Simulation summary

HSE06 run on InZr6Hf (space group P4/mmm), neutral indium self-interstitial (In_i), 32 atoms per supercell, pure elements as reference (remark: doubtful: it includes the strain energy of another functional's geometry) finished: formation enthalpy = 2.50 eV